## gaseous RhI(CO)3, name: tricarbonyliodorhodium
binary-encounter-Bethe (BEB) theory on G0W0 levels//ωB97X-D3(BJ) results
remark: not checked against measurements
rate coefficient for ionization by electron impact (Maxwell–Boltzmann distribution, k_BT_e = 2 eV): 1e-15 m³/s
rate coefficient for ionization by electron impact (Maxwell–Boltzmann distribution, k_BT_e = 3 eV): 6.5e-15 m³/s
rate coefficient for ionization by electron impact (Maxwell–Boltzmann distribution, k_BT_e = 5 eV): 3.4e-14 m³/s
rate coefficient for ionization by electron impact (Maxwell–Boltzmann distribution, k_BT_e = 10 eV): 1.5e-13 m³/s